Calculated properties

Q: What does MACE-MPA-0 (machine-learned potential) give for monoclinic Ba₂BiO₆Ta?
A: The total-energy difference E − E_R3̄ is -0.16 meV atom⁻¹.